AM05 gives ordered Cd₀.₅Zn₀.₅F₂ (Cmmm) ([100] axis strained by -3%, remaining dimensions unchanged) a strain energy of 7.583 meV per atom and a uniaxial tensile stress (negative in compression) of -6.289 GPa. rigid-ion Morse (force field) predicts that ZrSi2O6 (C222) (-3% uniaxial strain along [010]) has a strain energy of 2.723 meV per atom and a uniaxial tensile stress (negative in compression) of -1.543 GPa. PET-OMAD-S (machine-learned potential) gives Ga2PAs (Cm) (+1.5% biaxial strain in the (001) plane) a strain energy of 3.792 meV per atom and a mean in-plane normal stress in the tension-positive convention of 1.872 GPa. DFT (PBE) predicts that ordered Sc₀.₇₅Al₀.₂₅N (P4/mmm) (+2.4% uniaxial strain parallel to [110]) has a strain energy of 5.765 meV per atom and a uniaxial tensile stress (negative in compression) of 6.813 GPa. SevenNet-0 (machine-learned potential) predicts that Ga3AlO6 (Cm) (+1.5% uniaxial strain along [001]) has a strain energy of 1.511 meV per atom and a uniaxial tensile stress (negative in compression) of 3.067 GPa. PET-OMAD-S+D3(BJ) (machine-learned potential) predicts that CdZnTeSe (R3m) (+1.2% shear strain between [1-100] and [0001]) has a strain energy of 0.179 meV per atom and a shear stress τ of 0.177 GPa. DFT (PBEsol) gives Ti₂ZrPb₃O₉ (P4mm) (+2% (001) biaxial strain, out-of-plane dimension fixed) a strain energy of 9.583 meV per atom and a mean in-plane normal stress in the tension-positive convention of 5.984 GPa. SevenNet-0 (machine-learned potential) gives B₂NSb (P3m1) (+2% (0001) biaxial strain, out-of-plane dimension fixed) (remark: doubtful: it relaxed to a cell whose proportions differ from the given one's by over 8%) a strain energy of 9.629 meV per atom and a mean in-plane normal stress in the tension-positive convention of 6.293 GPa. DFT (r2SCAN) gives antifluorite Li₂Se (under biaxial strain of +0.5% in the (110) plane) a strain energy of 0.158 meV per atom and a mean in-plane normal stress in the tension-positive convention of 0.402 GPa. PET-OMAD-S (machine-learned potential) predicts that Ti2TaNbSi2Ge2 (Pmm2) (+1% biaxial strain in the (010) plane) has a strain energy of 2.864 meV per atom and a mean in-plane normal stress in the tension-positive convention of 2.888 GPa. DFT (r2SCAN) predicts that ordered Ge₀.₂₅Si₀.₇₅ (P2/m) (under biaxial strain of +2.4% in the (001) plane) has a strain energy of 15.24 meV per atom and a mean in-plane normal stress in the tension-positive convention of 4.797 GPa. MACE-MPA-0 (machine-learned potential) predicts that ordered PbS₀.₅Se₀.₅ (P4/mmm) ([001] axis strained by +3%, remaining dimensions unchanged) has a strain energy of 7.537 meV per atom and a uniaxial tensile stress (negative in compression) of 2.609 GPa. DFT (PBE) gives ordered Si₀.₂₅Ge₀.₇₅ (P4̄m2) (under biaxial strain of -1% in the (001) plane) (remark: doubtful: it includes the strain energy of another functional's geometry) a strain energy of 9.754 meV per atom. PET-MAD-S 1.6 (machine-learned potential) predicts that ordered GaP₀.₆As₀.₄ (R3m) (under biaxial strain of -2.25% in the (0001) plane) has a strain energy of 11.95 meV per atom and a mean in-plane normal stress in the tension-positive convention of -4.150 GPa. SevenNet-0 (machine-learned potential) predicts that A15 PtV₃ (under biaxial strain of +3% in the (110) plane) has a strain energy of 10.78 meV per atom and a mean in-plane normal stress in the tension-positive convention of 5.957 GPa. DFT (PBE) predicts that ordered In₂.₅Al₀.₅N₂P (Cm) (+3.6% uniaxial strain parallel to [100]) has a strain energy of 7.988 meV per atom and a uniaxial tensile stress (negative in compression) of 4.046 GPa. MACE-MPA-0 (machine-learned potential) gives Zn₅Ni₅CaSr (Cmm2) (+3% uniaxial strain parallel to [100]) a strain energy of 3.711 meV per atom and a uniaxial tensile stress (negative in compression) of 2.396 GPa. SevenNet-l3i5 (machine-learned potential) predicts that ordered In₁.₅Al₀.₅O₃ (R3) (under biaxial strain of -1.6% in the (0001) plane) has a strain energy of 6.883 meV per atom and a mean in-plane normal stress in the tension-positive convention of -5.844 GPa. rev-vdW-DF2 gives ordered PbS₀.₁₂₅Se₀.₈₇₅ (Amm2) (+2% uniaxial strain parallel to [100]) (remark: doubtful) a strain energy of 4.165 meV per atom. PET-OMat-S+D3(BJ) (machine-learned potential) predicts that ordered Hg₀.₁₂₅Zn₀.₈₇₅Te (Pm) (under biaxial strain of +1.5% in the (010) plane) has a strain energy of 3.297 meV per atom and a mean in-plane normal stress in the tension-positive convention of 1.230 GPa. EAM (force field) gives AlCuAgCo (I4̄m2) (under biaxial strain of +1% in the (001) plane) a strain energy of 0.986 meV per atom and a mean in-plane normal stress in the tension-positive convention of 1.074 GPa. DFT (PBE) predicts that ordered SnGe₀.₅Si₁.₅N₄ (Pm) (+2.4% uniaxial strain parallel to [001]) has a strain energy of 3.212 meV per atom and a uniaxial tensile stress (negative in compression) of 3.601 GPa. PET-OMat-S (machine-learned potential) gives ordered Hf₁.₅Zr₀.₅NbN₃ (P3m1) (under biaxial strain of +2.4% in the (0001) plane) a strain energy of 14.59 meV per atom and a mean in-plane normal stress in the tension-positive convention of 8.458 GPa. DFT (PBE) predicts that ordered Mg₀.₅Cd₀.₅Te (P4̄m2) (+1.2% uniaxial strain parallel to [001]) (remark: doubtful: it includes the strain energy of another functional's geometry) has a strain energy of -0.499 meV per atom. MACE-MPA-0+D3(BJ) (machine-learned potential) gives WSe₃ (P4̄2₁m) (under biaxial strain of +0.8% in the (001) plane) (remark: doubtful: it relaxed to a cell whose proportions differ from the given one's by over 8%) a strain energy of 0.390 meV per atom and a mean in-plane normal stress in the tension-positive convention of 0.255 GPa. rev-vdW-DF2 predicts that W3MoS2Se6 (P3m1) (-3% uniaxial strain along [1-100], other dimensions held) has a strain energy of 12.01 meV per atom and a uniaxial tensile stress (negative in compression) of -6.549 GPa. DFT (PBE) gives Cs₂GeCl₃I₃ (R3m) (-0.75% uniaxial strain parallel to [0001]) a strain energy of 0.094 meV per atom and a uniaxial tensile stress (negative in compression) of -0.090 GPa. DFT (LDA) gives ordered Si₀.₅Ge₀.₅ (Imm2) (under biaxial strain of -1% in the (001) plane) a strain energy of 2.174 meV per atom and a mean in-plane normal stress in the tension-positive convention of -1.621 GPa. DFT (PBE) predicts that Lu4ScGaAl2O12 (R3) (+2.4% uniaxial strain along [1-100]) (remark: doubtful: it includes the strain energy of another functional's geometry) has a strain energy of 0.465 meV per atom. SevenNet-0 (machine-learned potential) predicts that Sr2CrReO6 (Fm-3m) (+2.4% biaxial strain in the (110) plane) has a strain energy of 7.359 meV per atom and a mean in-plane normal stress in the tension-positive convention of 4.214 GPa. DFT (r2SCAN) gives PbBaO₃ (Imma) (-0.5% uniaxial strain parallel to [100]) a strain energy of 0.275 meV per atom and a uniaxial tensile stress (negative in compression) of -0.858 GPa. PET-OMAD-S (machine-learned potential) gives GaIn₂N₂As (P3m1) (+2% uniaxial strain parallel to [0001]) a strain energy of 2.710 meV per atom and a uniaxial tensile stress (negative in compression) of 2.436 GPa.